Computed values

Co₄Ni₇PtH [P4/mmm] | r²SCAN | ρ_calc: 10.39 g cm⁻³ | signed distance to the hull of all other phases (positive above): 30 meV per atom | E_coh per atom: 4.59 eV atom⁻¹ | DOS at EF: 0.78 per eV per atom